Computed values

We ran vdW-DF on a free-standing 2D crystal of rhombohedral bismuth selenide in R-3m, rhombohedral (2 layers) and found that its VBM depth below vacuum is 5.7 eV.
We ran DFT-PBE on Li2TaNbO6(11-20) in R-3, rhombohedral (5.2 Å film) and found that its VBM depth below vacuum is 7.0 eV.